| crystal | symmetry | case | functional | remark | result |
|---|---|---|---|---|---|
| C6H22Br4N2Sn | P-1 | - | DSH | - | calculated minimum direct energy gap 6.924 eV |
| C17H13F3O5S | P-1 | at 0.5 GPa | DD-r2SCANH | - | calculated band-gap energy 3.45 eV |
| InAlAsSb | Pmc2_1 | - | PBEsol | - | polycrystalline shear wave velocity 2.337 km/s; θD^el 254.3 K |
| WMn4Al | F-43m | - | HSE03 | doubtful; without LO-TO splitting | highest-frequency Γ mode without LO–TO splitting 433 cm-1 |
| Fe5Hg | Cmmm | - | HISS | - | net magnetization 2.66 Bohr magnetons per atom |
| GaAl4BP6 | Cm | - | MACE-MPA-0 (machine-learned potential) | - | shear modulus (VRH average) 40.62 GPa; VRH-averaged elastic modulus E 105.8 GPa; Hill-averaged Poisson ratio 0.302; empirically estimated Vickers hardness 6.134 GPa; longitudinal sound velocity vl (polycrystalline) 7.312 km/s; polycrystalline shear wave velocity 3.897 km/s |
| Fe7Pt2Pd5 | P4/mmm | on the lattice of Fe7Pt2Ni5 | PBEsol+DMFT | - | maximum long-time d-shell magnetic moment in the paramagnetic phase 2.393 Bohr magnetons; max. d-shell μ_inst 2.675 Bohr magnetons |
| Co2PdPtMn8 | C2/m | on the lattice of Co2PdPtNi8 | PBEsol+DMFT | - | calculated band-gap energy 0.00 eV |
| wurtzite LiBr | P63mc | at 4.5 GPa | r2SCAN | - | hole effective mass (harmonic mean over directions) 0.972 m0 |
| SrCaMgPAs | Cmc2_1 | (100)-plane biaxial strain: +3.6% | r2SCAN | - | electron effective mass m* 0.41 m0 |
| Ru2CoSi | F-43m | - | HSEsol | doubtful: the cell is unstable against strain in DFT | shear modulus (VRH average) 85.88 GPa; VRH-averaged elastic modulus E 230.2 GPa; C11 312.9 GPa; C12 203.1 GPa; C44 115.9 GPa; Hill-averaged Poisson ratio 0.340 |
| K3Rb2AuO2Te | P-4m2 | - | LDA | - | electron effective mass m* 0.90 m0 |